Relaxed structures from a DFT study of a Si vacancy near the interface of HfO2/SiO2 on Si(110)

They can include metastable forms and reference structures, such as a clean host or a free molecule. Learned potentials proposed many of the starting structures, and made any amorphous part.

A periodic cell (H4Hf34O130Si121, charge -3, net moment 1 μB), relaxed in r2SCAN:
289
Lattice="10.8885 0 0 0 11.549 0 -0.6497 0.8591 35.8661" pbc="T T T"
Si 2.395 5.867 0.191
Si 6.751 3.964 0.35
Si 8.019 6.002 0.297
Si 1.184 7.925 0.347
Si 6.694 7.965 0.296
Si 2.559 9.888 0.289
Si 7.893 10.037 0.362
Si 6.491 0.383 0.534
Si 8.094 2.049 0.53
Si 2.583 2.135 0.477
Si 1.115 3.95 0.544
Si 1.216 0.233 0.581
Si 3.87 5.943 2.126
Si 5.277 7.894 2.214
Si 5.333 4.077 2.265
Si 9.332 5.966 2.294
Si 10.714 7.91 2.301
Si 3.923 9.824 2.254
Si 9.331 9.862 2.285
Si 9.418 2.113 2.425
Si 3.932 2.178 2.381
Si 10.704 4.04 2.448
Si 5.243 0.242 2.458
Si 10.764 0.184 2.479
Si 6.66 4.086 4.199
Si 2.458 5.847 4.172
Si 7.985 6.017 4.231
Si 1.181 7.838 4.234
Si 6.624 7.93 4.173
Si 2.567 9.757 4.205
Si 8.008 9.859 4.243
Si 1.253 0.145 4.342
Si 6.781 0.331 4.294
Si 2.518 2.134 4.26
Si 8.192 2.309 4.409
Si 0.996 3.919 4.453
Si 5.333 0.23 6.138
Si 3.93 2.129 6.149
Si 5.29 4.055 6.126
Si 9.341 5.73 6.137
Si 3.871 5.938 6.089
Si 10.68 7.775 6.142
Si 5.255 7.866 6.088
Si 3.971 9.825 6.116
Si 9.441 9.856 6.134
Si 10.709 0.397 6.158
Si 10.036 3.243 6.248
Si 6.793 0.347 7.984
Si 8.233 2.338 7.959
Si 0.998 3.861 7.999
Si 2.446 5.816 7.999
Si 7.973 6.011 8.018
Si 1.222 7.839 8.021
Si 6.619 7.927 8.002
Si 2.594 9.771 8.039
Si 8 9.855 8.014
Si 1.241 11.685 7.98
Si 2.557 2.091 8.068
Si 6.644 4.073 8.068
Si 10.707 11.731 9.829
Si 9.42 5.969 9.882
Si 5.228 7.847 9.908
Si -0.137 7.9 9.94
Si 9.362 9.813 9.944
Si 5.35 11.781 9.902
Si 3.907 2.12 9.998
Si 9.406 2.133 10
Si 5.303 4.015 9.997
Si 3.862 5.882 9.966
Si 3.967 9.832 9.976
Si -0.137 4.047 10.065
Si 6.695 7.833 11.741
Si 1.132 11.725 11.717
Si 2.39 2.155 11.842
Si 6.853 4 11.809
Si 8.104 5.968 11.786
Si 1.265 7.867 11.841
Si 6.677 11.756 11.833
Si 2.55 9.848 11.911
Si 8.024 9.794 11.902
Si 8.122 2.037 11.968
Si 2.559 5.931 11.967
Si 1.052 4.063 12.12
Si 5.38 4.076 13.548
Si 5.162 0.409 13.594
Si 3.839 2.318 13.609
Si 5.389 7.979 13.646
Si -0.056 7.778 13.749
Si 4.103 9.897 13.7
Si -0.112 11.681 13.671
Si 4.071 5.982 13.794
Si 9.315 5.975 13.786
Si 9.487 9.664 13.8
Si 9.257 1.879 14.081
Si 10.485 3.971 14.147
O 1.247 11.794 14.666
H 5.893 0.636 14.845
H 8.343 6.208 14.895
O 6.364 8.323 14.931
O 3.286 2.755 15.145
O 5.624 3.941 15.229
O 0.831 7.811 15.177
O 3.494 5.457 15.293
O 8.777 9.304 15.265
O 3.842 9.661 15.332
O 8.291 1.434 15.379
O 0.28 4.202 15.674
Si 4.091 4.016 15.863
Si 7.296 9.19 15.912
O 6.879 10.749 16.131
Si 1.27 11.509 16.241
O 0.425 10.142 16.444
Si 7.671 0.549 16.603
Si 0.918 8.603 16.571
Si 3.455 9.865 16.861
O 2.721 11.312 16.918
O 0.566 1.158 17.004
Si -0.092 4.471 17.21
O 2.421 8.644 17.178
O 7.207 8.418 17.319
O 9.438 5.35 17.374
O 6.609 1.414 17.488
O 4.02 3.911 17.457
O 8.852 11.616 17.614
O -0.037 7.977 17.69
O 1.098 5.219 18.022
O 10.451 3.141 18.063
O 4.55 9.856 18.055
Si 0.518 1.902 18.412
O 7.076 5.841 18.633
Si 8.664 5.714 18.723
O 1.968 2.291 19.044
Si 6.546 1.767 19.077
O 9.003 7.289 19.176
Hf 6.864 7.891 19.154
Si 10.505 7.957 19.247
O 7.359 3.116 19.373
Hf 3.73 3.608 19.393
Hf 9.163 11.101 19.472
O -0.068 0.969 19.636
O 5.033 2.005 19.648
Si 1.297 5.498 19.628
O 4.768 7.833 19.616
Si 4.227 9.413 19.604
O 7.767 9.572 19.808
O 7.299 0.556 19.911
O 2.874 5.535 19.894
O 0.61 6.938 20.005
O 10.416 9.4 19.98
O 9.014 4.957 20.113
O 2.736 9.751 20.075
O 0.606 4.33 20.508
O 5.061 4.763 20.489
Hf 7.009 4.493 20.75
O 5.251 10.036 20.683
O 6.713 6.686 21.007
Hf 1.661 1.454 21.087
O 3.07 2.898 21.207
Hf 4.467 6.594 21.383
Hf 6.927 10.707 21.526
O 9.049 11.264 21.518
O 3.196 11.957 21.739
Hf 10.114 4.653 21.935
O 3.072 7.945 21.979
O 0.73 11.184 21.997
O 6.38 3.043 22.098
O 9.558 7.4 22.096
Hf 2.489 9.974 22.092
Hf 9.988 9.406 22.223
Hf 4.576 2.037 22.271
O 8.085 4.989 22.562
O 7.811 9.169 22.554
O 5.793 11.919 22.582
O 9.474 2.845 22.665
O 3.38 5.596 22.803
Hf 7.727 7.102 22.794
O 1.049 2.131 22.862
O 0.942 8.773 22.932
O 0.526 5.532 23.025
O 5.598 7.407 23.086
Hf 10.172 0.858 23.236
Hf 1.784 6.987 23.447
Hf 7.607 2.889 23.739
O 3.768 10.003 23.735
O 3.657 3.042 23.853
O 9.784 10.468 23.888
O 8.28 0.982 23.954
O 5.929 4.759 24.469
Hf 4.9 11.679 24.513
Hf 3.969 4.927 24.588
Hf 4.918 8.516 24.603
O 6.306 10.102 24.61
O 6 1.912 24.71
Hf 1.88 2.358 24.787
O 8.317 6.752 24.757
O 3.321 7.16 24.832
O 0.164 1.155 25.037
O 3.08 0.807 25.295
O 2.005 4.356 25.344
O 0.658 6.856 25.371
Hf 8.26 10.578 25.391
O 7.909 3.535 25.642
Hf 7.123 5.469 26.008
O 5.847 7.121 26.017
O 9.696 9.254 26.03
Hf 9.767 7.374 26.119
O 8.851 12.047 26.515
O 4.493 9.288 26.592
O 5.251 11.88 26.618
Hf 6.355 2.368 26.693
O 3.837 5.485 26.699
O 1.554 2.088 26.922
Hf 1.685 5.736 26.852
O 7.352 9.87 27.069
Hf -0.141 12.098 27.068
O 4.332 2.622 27.183
O 8.548 6.18 27.342
Hf 3.222 0.833 27.411
O 6.176 4.311 27.387
O 1.708 10.87 27.4
Hf 4.438 7.399 27.468
O 0.091 4.686 27.595
O 2.43 7.62 27.624
Hf 5.707 10.257 27.896
O -0.12 7.412 27.982
Hf 1.088 9.078 28.274
Hf 4.358 4.234 28.428
O 6.788 1.741 28.492
O -0.466 1.778 28.519
O 2.413 4.599 28.519
O 10.347 10.468 28.485
Hf 0.998 3.072 28.733
O 5.345 8.556 28.948
Hf 9.73 5.711 28.989
O 4.884 6.108 29.037
O 4.279 11.485 29.012
O 2.596 1.864 29.292
O 8.003 11.372 29.607
O 8.201 4.69 29.759
Si 9.445 10.675 29.825
Si 7.279 1.235 29.933
O 0.142 4.382 30.15
O 1.682 9.005 30.093
O 4.656 3.338 30.313
O 9.07 9.22 30.32
Hf 4.075 1.178 30.601
O 8.311 2.251 30.624
O 9.72 6.811 30.64
Hf 5.325 7.253 30.648
O 6.009 0.969 30.891
O -0.529 11.491 30.871
Si 8.133 3.793 31.094
O 7.187 7.536 31.1
Si 8.743 7.941 31.227
O 3.951 8.436 31.365
Si 2.356 8.508 31.5
O 0.376 2.335 31.618
Si 0.014 3.924 31.718
Si 5.15 4.074 31.727
O 4.782 5.623 31.714
O 6.749 3.937 31.904
O 1.776 7.048 31.89
Si -0.262 0.912 32.123
O 9.354 4.122 32.132
O 3.276 11.772 32.115
O 1.084 4.672 32.664
O 1.961 9.52 32.683
O 4.391 3.101 32.805
O 8.997 8.394 32.757
O 9.251 1.125 32.932
Si 2.258 11.041 33.148
O 0.843 11.808 33.08
Si 1.27 6.217 33.178
O -0.206 6.651 33.631
Si 9.58 7.723 34.093
Si 4.342 3.055 34.449
Si 8.948 1.15 34.52
O 2.26 6.442 34.456
O 2.729 10.97 34.701
O 8.138 2.498 34.92
O 2.796 3.068 34.915
O 5.119 4.407 34.922
O 8.415 6.931 34.879
O 8.161 11.328 34.9
O 5.023 1.685 34.995
H 5.157 8.797 34.956
O -0.604 8.867 34.99
O -0.507 1.235 35.22
H -0.467 4.633 35.256

A periodic cell (H4Hf34O130Si121, charge -2), relaxed in r2SCAN:
289
Lattice="10.8885 0 0 0 11.549 0 -0.6497 0.8591 35.8661" pbc="T T T"
Si 2.403 5.857 0.194
Si 6.757 3.948 0.335
Si 8.024 5.988 0.292
Si 1.19 7.911 0.348
Si 6.7 7.953 0.291
Si 2.565 9.873 0.298
Si 7.903 10.022 0.356
Si 6.503 0.364 0.532
Si 8.102 2.035 0.519
Si 2.591 2.124 0.467
Si 1.121 3.939 0.537
Si 1.225 0.223 0.578
Si 3.876 5.936 2.126
Si 5.282 7.888 2.212
Si 5.338 4.068 2.252
Si 9.332 5.958 2.291
Si 10.713 7.903 2.297
Si 3.929 9.818 2.26
Si 9.333 9.857 2.282
Si 9.42 2.108 2.419
Si 3.937 2.171 2.372
Si 10.708 4.035 2.44
Si 5.249 0.236 2.453
Si 10.766 0.18 2.473
Si 6.66 4.085 4.192
Si 2.456 5.845 4.17
Si 7.984 6.016 4.228
Si 1.179 7.836 4.231
Si 6.625 7.93 4.173
Si 2.564 9.756 4.207
Si 8.006 9.86 4.239
Si 1.254 0.147 4.337
Si 6.78 0.331 4.293
Si 2.52 2.134 4.25
Si 8.191 2.309 4.403
Si 0.997 3.916 4.447
Si 5.328 0.233 6.136
Si 3.927 2.134 6.143
Si 5.287 4.059 6.119
Si 9.34 5.73 6.134
Si 3.869 5.941 6.085
Si 10.675 7.782 6.138
Si 5.252 7.87 6.089
Si 3.967 9.829 6.117
Si 9.436 9.867 6.131
Si 10.71 0.412 6.155
Si 10.033 3.219 6.237
Si 6.784 0.352 7.983
Si 8.222 2.339 7.962
Si 0.992 3.867 7.992
Si 2.44 5.822 7.993
Si 7.969 6.018 8.014
Si 1.218 7.846 8.016
Si 6.614 7.933 8.005
Si 2.587 9.779 8.039
Si 7.994 9.862 8.012
Si 1.238 11.696 7.98
Si 2.554 2.1 8.064
Si 6.64 4.08 8.061
Si 10.702 11.741 9.83
Si 5.341 0.241 9.897
Si 9.414 5.983 9.879
Si -0.14 7.911 9.937
Si 5.219 7.859 9.912
Si 9.358 9.822 9.939
Si 3.902 2.131 9.994
Si 9.401 2.142 10.002
Si 5.295 4.027 9.987
Si 3.854 5.893 9.962
Si 3.956 9.845 9.981
Si -0.145 4.058 10.057
Si 1.119 11.74 11.725
Si 2.378 2.169 11.835
Si 6.851 4.014 11.794
Si 8.096 5.986 11.783
Si 6.682 7.85 11.752
Si 1.256 7.884 11.844
Si 6.673 11.766 11.823
Si 8.018 9.805 11.897
Si 2.542 9.865 11.924
Si 8.113 2.049 11.971
Si 2.547 5.945 11.963
Si 1.041 4.076 12.114
Si 5.376 4.091 13.526
Si 5.163 0.428 13.582
Si 3.834 2.33 13.593
Si 5.374 7.996 13.661
Si 4.095 9.921 13.72
Si -0.137 11.702 13.676
Si 4.063 5.997 13.782
Si 9.304 5.993 13.785
Si -0.066 7.796 13.752
Si 9.472 9.682 13.8
Si 9.225 1.898 14.097
Si 10.467 3.984 14.135
O 1.222 11.811 14.68
H 5.898 0.682 14.828
H 8.333 6.221 14.896
O 6.335 8.325 14.971
O 3.288 2.76 15.142
O 5.63 3.953 15.213
O 0.828 7.835 15.185
O 3.49 5.469 15.289
O 8.748 9.344 15.27
O 8.258 1.473 15.419
O 3.84 9.728 15.365
O 0.261 4.22 15.674
Si 4.098 4.027 15.828
Si 7.271 9.223 15.913
O 6.835 10.776 16.144
Si 1.23 11.53 16.251
O 0.394 10.16 16.468
Si 7.609 0.582 16.617
Si 0.91 8.627 16.573
Si 3.433 9.917 16.886
O 0.494 1.169 17.008
O 2.672 11.352 16.959
Si -0.125 4.499 17.196
O 2.409 8.683 17.199
O 7.201 8.483 17.349
O 4.037 3.929 17.435
O 9.414 5.394 17.37
O 6.527 1.415 17.532
O -0.043 7.989 17.694
O 8.774 11.654 17.659
O 1.067 5.242 18.021
O 10.409 3.179 18.067
O 4.521 9.923 18.098
Si 0.469 1.933 18.4
Si 8.646 5.757 18.717
O 7.053 5.877 18.657
O 1.931 2.318 19.016
Si 6.512 1.801 19.108
O 8.978 7.333 19.182
Hf 6.852 7.94 19.163
Si 10.483 7.998 19.242
Hf 3.645 3.715 19.333
O 7.31 3.163 19.356
Hf 9.123 11.135 19.495
O -0.108 1.014 19.648
Si 1.25 5.542 19.621
Si 4.217 9.483 19.645
O 4.77 7.906 19.666
O 5.001 2.06 19.753
O 2.837 5.584 19.865
O 7.708 9.623 19.89
O 7.255 0.616 19.984
O 0.577 6.977 20.018
O 10.378 9.44 19.977
O 8.998 4.991 20.105
O 2.721 9.794 20.126
O 0.582 4.363 20.504
O 5.019 4.776 20.501
Hf 6.995 4.555 20.729
O 5.214 10.129 20.746
O 6.691 6.719 21.023
Hf 1.607 1.479 21.072
O 2.993 2.964 21.145
Hf 4.481 6.635 21.406
O 9.031 11.294 21.543
Hf 6.903 10.763 21.599
O 3.172 12.033 21.78
Hf 10.092 4.671 21.935
Hf 4.586 2.108 21.976
O 3.081 7.964 22.019
O 0.721 11.204 21.996
O 6.385 3.063 22.067
O 9.538 7.443 22.104
Hf 2.484 10 22.132
Hf 9.985 9.433 22.234
O 8.066 5.024 22.544
O 7.788 9.213 22.605
O 5.653 12.01 22.63
O 9.447 2.88 22.69
O 1.015 2.164 22.837
O 3.398 5.577 22.805
Hf 7.721 7.127 22.817
O 0.941 8.785 22.947
O 0.517 5.554 23.009
O 5.595 7.41 23.109
Hf 10.137 0.88 23.231
Hf 1.781 6.986 23.457
O 3.753 2.888 23.732
Hf 7.578 2.918 23.751
O 3.779 10.026 23.756
O 8.233 0.984 23.896
O 9.792 10.493 23.899
O 5.971 4.688 24.453
Hf 4.006 4.83 24.539
Hf 4.871 8.5 24.626
O 6.28 10.133 24.632
Hf 4.964 11.685 24.581
O 6.048 1.88 24.797
Hf 1.902 2.293 24.753
O 8.328 6.73 24.759
O 3.323 7.136 24.84
O 0.183 1.148 25.016
O 3.123 0.769 25.267
O 2.071 4.277 25.276
O 0.681 6.812 25.369
Hf 8.271 10.545 25.409
O 7.954 3.528 25.651
Hf 7.143 5.454 26.021
O 5.859 7.093 26.005
O 9.697 9.214 26.002
Hf 9.792 7.336 26.129
O 8.872 12.033 26.487
O 4.502 9.248 26.608
O 5.265 11.816 26.643
Hf 6.437 2.349 26.744
O 3.884 5.42 26.651
Hf 1.741 5.676 26.814
O 1.592 2.052 26.898
O 7.361 9.841 27.073
Hf -0.109 12.075 27.058
O 4.393 2.575 27.184
O 8.57 6.142 27.337
Hf 3.251 0.802 27.43
O 6.225 4.282 27.409
O 1.736 10.844 27.386
Hf 4.452 7.346 27.468
O 0.136 4.67 27.574
O 2.439 7.549 27.614
Hf 5.722 10.212 27.936
O -0.132 7.419 27.991
Hf 1.111 9.045 28.276
Hf 4.393 4.183 28.433
O 6.808 1.658 28.524
O -0.444 1.765 28.487
O 2.452 4.554 28.481
O -0.515 10.455 28.467
Hf 1.028 3.046 28.73
O 5.356 8.502 28.942
Hf 9.762 5.677 28.997
O 4.893 6.063 29.032
O 4.295 11.449 29.027
O 2.627 1.834 29.276
O 8.019 11.296 29.638
O 8.244 4.624 29.734
Si 9.486 10.636 29.826
Si 7.302 1.165 29.97
O 0.185 4.355 30.137
O 1.723 8.973 30.08
O 4.687 3.298 30.308
O 9.172 9.163 30.305
Hf 4.1 1.15 30.626
O 8.339 2.195 30.626
O 9.733 6.751 30.65
Hf 5.347 7.208 30.655
O 6.028 0.911 30.921
O -0.496 11.477 30.855
Si 8.166 3.742 31.084
O 7.214 7.528 31.053
Si 8.774 7.908 31.223
O 3.981 8.402 31.359
Si 2.385 8.478 31.501
O 0.409 2.308 31.598
Si 0.05 3.896 31.714
Si 5.181 4.031 31.73
O 4.814 5.581 31.711
O 6.781 3.897 31.885
O 1.798 7.02 31.88
Si -0.238 0.89 32.12
O 9.386 4.085 32.113
O 3.294 11.743 32.119
O 1.111 4.652 32.657
O 9.001 8.367 32.75
O 1.985 9.495 32.672
O 4.412 3.054 32.792
O 9.273 1.103 32.922
O 0.864 11.78 33.072
Si 1.284 6.199 33.179
Si 2.275 11.011 33.158
O -0.199 6.63 33.607
Si 9.592 7.701 34.092
Si 4.352 3.027 34.447
Si 8.963 1.132 34.515
O 2.269 6.435 34.453
O 2.741 10.942 34.706
O 8.151 2.481 34.908
O 2.804 3.05 34.899
O 5.133 4.383 34.897
O 8.428 6.913 34.876
O 8.173 11.31 34.891
O 5.03 1.657 34.99
O -0.584 8.85 34.973
H 5.161 8.788 34.952
O -0.489 1.217 35.205
H -0.456 4.626 35.245

A periodic cell (H4Hf34O130Si121, charge -2), relaxed in r2SCAN:
289
Lattice="10.8885 0 0 0 11.549 0 -0.6497 0.8591 35.8661" pbc="T T T"
Si 2.428 5.858 0.274
Si 6.8 8.023 0.281
Si 2.55 9.907 0.281
H 10.826 3.842 0.419
Si 6.854 4.025 0.399
Si 8.123 6.053 0.402
Si 1.213 7.926 0.351
Si 7.982 10.1 0.36
Si 2.656 2.215 0.527
Si 1.287 0.304 0.601
Si 6.653 0.472 0.602
Si 8.292 2.175 0.693
Si 1.245 4.024 1.121
Si 3.984 5.998 2.092
Si 5.352 7.941 2.162
Si 3.936 9.822 2.211
Si 5.392 4.087 2.275
Si 9.552 5.857 2.313
Si 10.69 7.929 2.267
Si 9.375 9.901 2.271
Si 5.249 0.212 2.4
Si 10.746 0.249 2.445
Si 4.007 2.173 2.402
Si 9.707 2.347 2.604
Si 0.85 3.95 3.528
Si 2.454 5.842 3.977
Si 8.057 6.027 4.118
Si 1.217 7.865 4.142
Si 6.643 7.901 4.136
Si 1.285 0.18 4.25
Si 6.676 0.206 4.24
Si 8.024 2.135 4.225
Si 2.452 2.229 4.154
Si 6.708 4.099 4.212
Si 2.578 9.779 4.165
Si 8.009 9.82 4.194
Si 10.731 4.054 5.898
Si 3.828 5.953 5.979
Si 5.232 7.868 6.025
Si 5.243 0.238 6.091
Si 10.73 0.204 6.101
Si 9.369 2.145 6.146
Si 3.868 2.18 6.06
Si 5.261 4.08 6.073
Si 9.363 5.971 6.064
Si 10.749 7.878 6.084
Si 3.938 9.822 6.089
Si 9.382 9.809 6.11
Si 1.162 4.057 7.929
Si 1.22 0.203 7.98
Si 6.607 0.221 8.01
Si 2.55 2.155 8.004
Si 6.616 4.059 8.005
Si 2.558 5.952 7.989
Si 7.985 5.983 7.972
Si 1.221 7.9 8.005
Si 6.581 7.874 7.956
Si 2.572 9.826 8.021
Si 7.944 9.809 7.998
Si 7.988 2.14 8.059
Si 9.394 5.994 9.848
Si 10.678 11.731 9.817
Si -0.165 4.076 9.935
Si -0.156 7.918 9.91
Si 5.232 7.879 9.896
Si 9.325 9.817 9.918
Si 5.252 11.763 9.934
Si 3.869 2.149 9.964
Si 9.39 2.133 9.964
Si 5.297 4.032 9.959
Si 3.89 5.926 9.968
Si 3.901 9.828 9.987
Si 6.683 7.87 11.736
Si 1.102 11.736 11.707
Si 2.353 2.175 11.806
Si 6.834 4.023 11.775
Si 8.082 5.993 11.756
Si 1.224 7.871 11.827
Si 6.653 11.779 11.818
Si 8.103 2.064 11.943
Si 2.528 5.94 11.935
Si 2.504 9.847 11.927
Si 8.01 9.823 11.892
Si 1.004 4.074 12.034
Si 5.355 4.093 13.504
Si 5.137 0.437 13.577
Si 3.806 2.339 13.568
Si 5.362 7.998 13.636
Si -0.087 7.788 13.738
Si 4.077 9.92 13.703
Si -0.145 11.706 13.663
Si 4.041 5.998 13.762
Si 9.274 5.995 13.766
Si 9.466 9.686 13.791
Si 9.214 1.899 14.073
Si 10.442 3.99 14.099
O 1.218 11.832 14.657
H 5.836 0.693 14.842
H 8.293 6.214 14.87
O 6.326 8.328 14.941
O 3.264 2.772 15.116
O 5.611 3.953 15.188
O 0.819 7.823 15.16
O 3.478 5.475 15.271
O 8.739 9.339 15.255
O 3.838 9.713 15.348
O 8.238 1.475 15.385
O 0.243 4.224 15.633
Si 4.081 4.03 15.812
Si 7.259 9.222 15.894
O 6.829 10.779 16.114
Si 1.231 11.531 16.227
O 0.396 10.157 16.419
Si 0.902 8.623 16.545
Si 7.601 0.583 16.594
Si 3.426 9.908 16.868
O 2.673 11.346 16.93
O 0.494 1.16 16.996
Si -0.134 4.498 17.163
O 2.397 8.678 17.177
O 9.401 5.388 17.342
O 7.181 8.48 17.325
O 4.025 3.924 17.416
O 6.521 1.414 17.51
O 8.772 11.658 17.63
O -0.063 7.999 17.662
O 10.41 3.176 18.032
O 1.057 5.246 17.983
O 4.512 9.913 18.08
Si 0.469 1.933 18.385
O 7.045 5.876 18.631
Si 8.637 5.753 18.692
O 1.929 2.317 19.002
Si 6.506 1.8 19.088
Hf 6.845 7.937 19.145
O 8.971 7.33 19.155
Si 10.474 7.998 19.213
O 7.302 3.164 19.331
Hf 3.644 3.709 19.322
Hf 9.118 11.138 19.472
O -0.113 1.017 19.631
Si 1.244 5.539 19.586
Si 4.213 9.477 19.631
O 4.998 2.056 19.737
O 4.766 7.901 19.652
O 2.83 5.574 19.833
O 10.374 9.44 19.949
O 7.705 9.625 19.855
O 7.254 0.615 19.959
O 0.576 6.978 19.979
O 8.991 4.989 20.08
O 2.719 9.792 20.114
O 0.573 4.364 20.471
O 5.016 4.777 20.487
Hf 6.991 4.551 20.712
O 5.214 10.126 20.723
O 6.692 6.715 21.003
Hf 1.607 1.473 21.063
O 2.993 2.959 21.133
Hf 4.486 6.634 21.404
O 9.03 11.293 21.519
Hf 6.903 10.76 21.576
O 3.173 12.029 21.769
Hf 10.093 4.671 21.911
Hf 4.584 2.105 21.975
O 6.386 3.058 22.047
O 3.082 7.96 22.003
O 0.721 11.196 21.978
O 9.544 7.436 22.076
Hf 2.489 9.995 22.125
Hf 9.99 9.428 22.205
O 8.068 5.021 22.526
O 7.79 9.204 22.563
O 5.657 12.002 22.614
O 9.453 2.876 22.665
O 1.021 2.151 22.833
O 3.401 5.572 22.795
Hf 7.725 7.128 22.794
O 0.942 8.78 22.931
O 0.523 5.547 22.983
O 5.6 7.411 23.094
Hf 10.14 0.875 23.222
Hf 1.784 6.98 23.444
O 3.75 2.882 23.724
Hf 7.583 2.919 23.732
O 3.789 10.019 23.746
O 8.243 0.989 23.892
O 9.78 10.48 23.869
O 5.972 4.691 24.43
Hf 4.006 4.829 24.537
Hf 4.88 8.492 24.625
O 6.299 10.122 24.609
Hf 4.989 11.675 24.575
O 8.33 6.758 24.738
O 6.045 1.886 24.768
Hf 1.911 2.276 24.756
O 3.329 7.132 24.823
O 0.189 1.119 25.008
O 3.145 0.75 25.263
O 2.074 4.262 25.273
O 0.687 6.797 25.351
Hf 8.29 10.527 25.4
O 7.956 3.529 25.629
Hf 7.15 5.457 26
O 5.856 7.083 25.994
O 9.762 9.236 25.999
Hf 9.806 7.349 26.106
O 8.869 12.011 26.491
O 3.88 5.42 26.647
O 4.525 9.246 26.61
O 5.321 11.812 26.636
Hf 6.433 2.354 26.721
Hf 1.742 5.666 26.814
O 1.597 2.022 26.889
O 7.381 9.759 27.028
Hf -0.101 12.042 27.056
O 4.389 2.566 27.165
O 8.586 6.139 27.304
Hf 3.267 0.778 27.42
O 6.211 4.293 27.374
O 1.735 10.824 27.405
Hf 4.462 7.34 27.472
O 0.148 4.638 27.558
O 2.451 7.546 27.622
Hf 5.776 10.19 27.935
O -0.11 7.391 27.96
Hf 1.105 9.024 28.296
Hf 4.399 4.164 28.435
O -0.436 1.739 28.477
O 6.776 1.749 28.536
O 2.461 4.527 28.469
O 10.358 10.425 28.485
Hf 1.032 3.02 28.731
O 5.393 8.488 28.942
Hf 9.769 5.655 28.965
O 4.897 6.047 29.028
O 4.317 11.425 29.005
O 2.638 1.804 29.251
O 7.944 11.292 29.512
O 8.266 4.58 29.685
Si 9.4 10.611 29.796
Si 7.28 1.169 29.943
O 0.214 4.369 30.117
O 1.656 8.909 30.119
O 4.655 3.278 30.331
O 9.019 9.156 30.28
Hf 4.103 1.124 30.605
O 8.345 2.16 30.614
O 9.726 6.759 30.59
Hf 5.341 7.184 30.664
O 6.029 0.894 30.915
O 10.228 11.469 30.868
Si 8.178 3.718 31.047
O 7.202 7.458 31.127
Si 8.758 7.877 31.22
O 3.936 8.347 31.334
O 0.4 2.284 31.5
Si 2.346 8.43 31.537
Si 0.062 3.876 31.682
Si 5.185 4.022 31.741
O 4.8 5.566 31.707
O 6.79 3.898 31.832
O 1.752 6.993 31.975
Si -0.287 0.902 32.088
O 9.397 4.075 32.069
O 3.281 11.742 32.095
O 1.117 4.586 32.664
O 9.096 8.32 32.725
O 2.007 9.481 32.694
O 4.468 3.092 32.862
O 9.292 1.237 32.958
O 0.83 11.746 32.98
Si 2.253 11.017 33.135
Si 1.256 6.117 33.25
O -0.244 6.479 33.69
Si 9.618 7.654 34.101
Si 4.446 3.122 34.518
O 2.221 6.331 34.534
Si 9.07 1.247 34.57
O 2.711 11.009 34.683
O 5.249 4.473 34.938
O 8.406 6.966 34.889
O -0.503 8.806 34.927
H 5.275 8.837 34.928
O 8.297 11.414 34.935
O 2.896 3.15 34.972
O -0.331 1.305 35.148
O 5.175 1.786 35.074
O 8.305 2.589 35.066
